DFT results

- low-density non-crystalline InGaZnO4 (mass density 5.24 g/cm³), O atom (neighbours Ga at 1.84 Å (which has 4 O), Zn at 1.86 Å (3 O), In at 2.17 Å (4 O); 2.33 Å from the defect) at an O vacancy (charge +1; the missing O was bonded to 1 In and 3 Zn; nearest metals In at 1.9 Å, Zn at 2.3 Å, Zn at 2.3 Å, Zn at 2.5 Å and Ga at 3.8 Å): LAK on r2SCAN geometries (remark: not checked against measurements; a learned potential made the glass; this form is never the stable one in HSE06) oxygen-17 isotropic hyperfine coupling (HFC) -82.0 MHz, ¹⁷O hyperfine principal value (smallest in magnitude) -73.0 MHz, intermediate-magnitude principal value of the ¹⁷O hyperfine tensor -73.0 MHz, ¹⁷O HFC tensor principal value of greatest magnitude -101 MHz
- amorphous Ga-Zn oxide (Ga:Zn = 1:5), O atom (neighbours Zn at 1.96 Å (which has 4 O), Zn at 1.98 Å (4 O), Zn at 1.99 Å (3 O), Zn at 2.09 Å (4 O); 3.19 Å from the defect) at an O vacancy holding one H (charge 0; as H on metal; the missing O was bonded to 5 Zn; nearest metals Zn at 2.0 Å, Zn at 2.2 Å, Zn at 2.2 Å, Zn at 2.4 Å and Zn at 2.4 Å): LAK on r2SCAN geometries (remark: not checked against measurements; a learned potential made the glass; it may ionize in a larger cell; this form is never the stable one in HSE06) oxygen-17 isotropic hyperfine coupling (HFC) -42.3 MHz, ¹⁷O hyperfine principal value (smallest in magnitude) -36.8 MHz, intermediate-magnitude principal value of the ¹⁷O hyperfine tensor -36.9 MHz, ¹⁷O HFC tensor principal value of greatest magnitude -53.3 MHz
- amorphous ternary oxide containing gallium and zinc in a mole ratio of 5 to 1, O atom (neighbours Ga at 1.89 Å (which has 5 O), Ga at 1.89 Å (4 O), Ga at 1.92 Å (3 O); 2.62 Å from the defect) at an O vacancy holding one H (charge 0; as H on metal; the missing O was bonded to 3 Ga; nearest metals Ga at 1.3 Å, Ga at 1.7 Å, Ga at 2.8 Å, Ga at 3.3 Å and Ga at 3.5 Å): DFT-r2SCAN (remark: not checked against measurements; a learned potential made the glass; this form is never the stable one in HSE06) oxygen-17 isotropic hyperfine coupling (HFC) -46.5 MHz, ¹⁷O hyperfine principal value (smallest in magnitude) -37.0 MHz, intermediate-magnitude principal value of the ¹⁷O hyperfine tensor -37.2 MHz, ¹⁷O HFC tensor principal value of greatest magnitude -65.3 MHz
- amorphous In-Ga-Zn oxide (In:Ga:Zn = 1:3:6), O atom (neighbours Ga at 1.88 Å (which has 4 O), Ga at 1.89 Å (4 O), Ga at 2.30 Å (4 O); 5.26 Å from the defect) at an O vacancy holding one H (charge 0; as H on metal; the missing O was bonded to 1 Ga and 3 Zn; nearest metals Zn at 1.5 Å, Ga at 2.1 Å, Zn at 2.6 Å, Zn at 3.1 Å and Ga at 3.2 Å): LAK on r2SCAN geometries (remark: not checked against measurements; a learned potential made the glass; this form is never the stable one in HSE06) oxygen-17 isotropic hyperfine coupling (HFC) -79.0 MHz, ¹⁷O hyperfine principal value (smallest in magnitude) -64.0 MHz, intermediate-magnitude principal value of the ¹⁷O hyperfine tensor -64.0 MHz, ¹⁷O HFC tensor principal value of greatest magnitude -110 MHz
- amorphous 3:2:1 indium-gallium-zinc oxide, O atom (neighbours Ga at 1.93 Å (which has 4 O), In at 2.25 Å (6 O), Zn at 2.25 Å (5 O), In at 2.32 Å (5 O), In at 2.55 Å (6 O); 2.96 Å from the defect) at an O vacancy (charge +1; the missing O was bonded to 1 In, 1 Ga and 1 Zn; nearest metals In at 2.2 Å, Ga at 2.5 Å, Zn at 2.6 Å, Zn at 2.7 Å and In at 3.4 Å): LAK on r2SCAN geometries (remark: not checked against measurements; a learned potential made the glass; it may ionize in a larger cell; this form is never the stable one in HSE06) oxygen-17 isotropic hyperfine coupling (HFC) -115 MHz, ¹⁷O hyperfine principal value (smallest in magnitude) -110 MHz, intermediate-magnitude principal value of the ¹⁷O hyperfine tensor -111 MHz, ¹⁷O HFC tensor principal value of greatest magnitude -123 MHz
- amorphous ternary oxide containing gallium and zinc in a mole ratio of 1 to 1, O atom (neighbours Ga at 1.89 Å (which has 4 O), Zn at 2.02 Å (3 O), Ga at 2.04 Å (4 O), Zn at 2.19 Å (4 O); 2.15 Å from the defect) at an O vacancy (charge +1; the missing O was bonded to 1 Ga and 2 Zn; nearest metals Ga at 1.6 Å, Zn at 1.9 Å, Zn at 1.9 Å, Zn at 3.4 Å and Zn at 3.5 Å): HSE06 on r2SCAN geometries (remark: not checked against measurements; a learned potential made the glass; this form is never the stable one in HSE06) oxygen-17 isotropic hyperfine coupling (HFC) -79.1 MHz, ¹⁷O hyperfine principal value (smallest in magnitude) -70.0 MHz, intermediate-magnitude principal value of the ¹⁷O hyperfine tensor -70.3 MHz, ¹⁷O HFC tensor principal value of greatest magnitude -96.9 MHz
- Ga2O3 (amorphous), O atom (neighbours Ga at 1.89 Å (which has 4 O), Ga at 1.89 Å (4 O), Ga at 1.90 Å (3 O); 2.52 Å from the defect) at an O vacancy holding one H (charge 0; as H on metal; the missing O was bonded to 3 Ga; nearest metals Ga at 1.7 Å, Ga at 1.9 Å, Ga at 2.5 Å, Ga at 3.3 Å and Ga at 3.3 Å): HSE06 on r2SCAN geometries (remark: not checked against measurements; a learned potential made the glass; this form is never the stable one in HSE06) oxygen-17 isotropic hyperfine coupling (HFC) -66.5 MHz, ¹⁷O hyperfine principal value (smallest in magnitude) -56.9 MHz, intermediate-magnitude principal value of the ¹⁷O hyperfine tensor -57.6 MHz, ¹⁷O HFC tensor principal value of greatest magnitude -84.9 MHz
- amorphous 1:1:2 indium-gallium-zinc oxide, O atom (neighbours Zn at 1.88 Å (which has 3 O), Zn at 2.02 Å (4 O), In at 2.18 Å (5 O), Zn at 2.19 Å (4 O); 2.6 Å from the defect) at an O vacancy (charge +1; the missing O was bonded to 2 In and 2 Zn; nearest metals In at 2.0 Å, Zn at 2.0 Å, In at 2.5 Å, Zn at 2.6 Å and Zn at 3.5 Å): HSE06 on r2SCAN geometries (remark: not checked against measurements; a learned potential made the glass; this form is never the stable one in HSE06) oxygen-17 isotropic hyperfine coupling (HFC) -23.2 MHz, ¹⁷O hyperfine principal value (smallest in magnitude) -15.8 MHz, intermediate-magnitude principal value of the ¹⁷O hyperfine tensor -16.0 MHz, ¹⁷O HFC tensor principal value of greatest magnitude -37.8 MHz
- amorphous 1:3:2 indium-gallium-zinc oxide, O atom (neighbours Ga at 1.84 Å (which has 3 O), Ga at 2.04 Å (4 O), Zn at 2.11 Å (5 O), In at 2.34 Å (5 O); 2.87 Å from the defect) at an O vacancy (charge +1; the missing O was bonded to 2 Ga and 1 Zn; nearest metals Ga at 1.8 Å, Ga at 1.8 Å, Zn at 2.1 Å, Ga at 2.9 Å and Zn at 3.5 Å): DFT-r2SCAN (remark: not checked against measurements; a learned potential made the glass; this form is never the stable one in HSE06) oxygen-17 isotropic hyperfine coupling (HFC) -32.9 MHz, ¹⁷O hyperfine principal value (smallest in magnitude) -20.7 MHz, intermediate-magnitude principal value of the ¹⁷O hyperfine tensor -20.9 MHz, ¹⁷O HFC tensor principal value of greatest magnitude -57.0 MHz
- amorphous ternary oxide containing indium and gallium in a mole ratio of 1 to 5, O atom (neighbours Ga at 1.87 Å (which has 4 O), Ga at 2.00 Å (4 O), In at 2.32 Å (6 O), In at 2.39 Å (5 O); 2.94 Å from the defect) at an O vacancy (charge +1; the missing O was bonded to 1 In and 2 Ga; nearest metals In at 2.0 Å, Ga at 2.0 Å, Ga at 3.1 Å, Ga at 3.1 Å and Ga at 3.5 Å): HSE06 on r2SCAN geometries (remark: not checked against measurements; a learned potential made the glass; this form is never the stable one in HSE06) oxygen-17 isotropic hyperfine coupling (HFC) -100 MHz, ¹⁷O hyperfine principal value (smallest in magnitude) -88.0 MHz, intermediate-magnitude principal value of the ¹⁷O hyperfine tensor -89.0 MHz, ¹⁷O HFC tensor principal value of greatest magnitude -123 MHz
- amorphous ternary oxide containing gallium and zinc in a mole ratio of 1 to 2, O atom (neighbours Zn at 1.90 Å (which has 4 O), Zn at 1.92 Å (4 O), Zn at 2.01 Å (4 O), Zn at 2.08 Å (3 O); 3.35 Å from the defect) at an O vacancy (charge +1; the missing O was bonded to 1 Ga and 2 Zn; nearest metals Zn at 1.7 Å, Ga at 1.9 Å, Zn at 2.5 Å, Zn at 3.4 Å and Zn at 3.4 Å): DFT-r2SCAN (remark: not checked against measurements; a learned potential made the glass; this form is never the stable one in HSE06) oxygen-17 isotropic hyperfine coupling (HFC) -26.6 MHz, ¹⁷O hyperfine principal value (smallest in magnitude) -17.6 MHz, intermediate-magnitude principal value of the ¹⁷O hyperfine tensor -17.7 MHz, ¹⁷O HFC tensor principal value of greatest magnitude -44.6 MHz